Calculated properties

Q: What does a mean-field microkinetic model on rev-vdW-DF2 (worse than guessing on published processes) give for thermal (plasma-free) ALD of Mo on Mo(110), MoI4 + CH3CH2OH chemistry (doses: 10 Pa for 2 s then 100 Pa for 10 s, with 5 s purges) (remark: this model missed its lab check; no growth of Mo; that may be false, as this functional puts deposition too far uphill; not yet steady)?
A: The net Mo deposition per ALD cycle at 200 °C is 0.026 atoms/nm².